First-principles data

crystal; space group; theory; remark; magnetic moment [μB/atom]
O16 S15 Se1 Zn32; I-4, #82; r2SCANh; -; 0.0
B1 K1 Mg1 O3; P2_13, #198; r2SCANh; -; 0.0
ZrNb5C4 (zirconium niobium carbide); C2/m, #12; LDA; -; 0.0
Bi7RhSb24Se48; Cm; r2SCAN+rVV10; -; 0.0
As7 Au8 O32 Sb1; C2, #5; r2SCAN; -; 0.0
calcium trisulfide; P-42_1m, #113; r2SCAN; -; 0.0
Mo1 O6 Si2; C2/c, #15; r2SCAN+U; -; 0.2
scheelite-type lanthanum arsenate; -; r2SCAN; -; 0.0
Be1 Sb2 Si1; I-42d, #122; r2SCAN+rVV10; -; 0.0
CaRe2O8; P-3m1; r2SCAN; -; 0.0
ZrV3O9 (zirconium vanadium oxide); Cc, #9; r2SCAN+U; -; 0.0
ZrNiGe2; P4/nmm; r2SCAN; the magnetic order is undecided; 0.1
Cu3NiO6 (copper nickel oxide); Cmmm, #65; r2SCAN; the magnetic order is undecided; 0.2
Ni2 O5 P1; I4_1/amd, #141; r2SCAN+U; -; 0.4
W7Ni6 intermetallic; R-3m, #166; r2SCAN; -; 0.0
La4ZnSe3; I4/mmm; r2SCAN+rVV10; -; 0.0